First-principles data

HfNiGa [P-62m] by r2SCAN → formation energy -0.7 eV/atom
Ag2 K1 Rb3 Sb2 [Pm] by r2SCAN+rVV10 → elastic constant (C11) 28.8 GPa, elastic constant (C12) 10.9 GPa, elastic constant (C13) 19.0 GPa, elastic constant (C22) 29.9 GPa, elastic constant (C23) 15.4 GPa, elastic constant (C33) 26.9 GPa
Mg2CuAg [P4/mmm] by r2SCAN → width of hyperbolic range 0.00 eV, mean interband ε2 from 800 to 2500 nm 19
In2 O7 P2 [P2_1/c] by r2SCAN → energy above hull 40 meV/atom, cohesive energy 4.99 eV/atom, density 4.15 g/cm³